First-principles data

* t-phase HfO₂ (P42/nmc) with 6.25% Gd (cation-site basis) and 1.56% compensating O vacancies (O-site basis), epitaxially strained to the (001) plane of the polar phase at -1% biaxial strain, in its own lowest-energy orientation, single Hf₃₀Gd₂O₆₃ SQS: r²SCAN+rVV10 (remark: not checked against measurements; the tetragonal cell is distorted, and is tetragonal only on average) pseudocubic lattice parameter b_pc, with a_pc ≤ b_pc ≤ c_pc 5.114 Å